Simulation summary

When face-centered cubic Hf is calculated with LAK, the density of electronic states g(E) within roughly 0.2 eV on either side of the Fermi level is 1.209 states/eV per atom, the mean Fermi velocity ⟨vF⟩ is 4.500 10⁵ m/s, the arithmetic mean of the Voigt and Reuss shear moduli is 57.49 GPa, the Young's modulus E in the Hill approximation is 146.4 GPa, the elastic constant C11 is 143.1 GPa and the elastic constant C12 is 89.86 GPa. In the lab, Hf (P63/mmc) shows a shear modulus of 56 GPa (293 K). In the lab, Hf (hcp, P63/mmc) shows a Young's modulus of 138 GPa. We ran r²SCAN on Zr₂PtNiSi₄ in Pm (+2% biaxial strain in the (001) plane, other dimensions held) and found that its density of electronic states g(E) within roughly 0.2 eV on either side of the Fermi level is 0.292 states/eV per atom. We ran PBE+SOC on HgBiO₂ in R3̄m and found that its density of electronic states g(E) within roughly 0.2 eV on either side of the Fermi level is 0.563 states/eV per atom and its mean Fermi velocity ⟨vF⟩ is 3.311 10⁵ m/s. When RuCuAl₄ in Cmmm is calculated with GGA-PBEsol, the density of electronic states g(E) within roughly 0.2 eV on either side of the Fermi level is 0.321 states/eV per atom.